Simulation summary

- TiW4 (R-3m), (0001)-oriented surface, 9.2 Å thick film: revPBE calculated Eg 0.00 eV
- RhCo, (001) film, about 8 Å thick ({10-11} on the underlying hexagonal axes): PBEsol calculated Eg 0.00 eV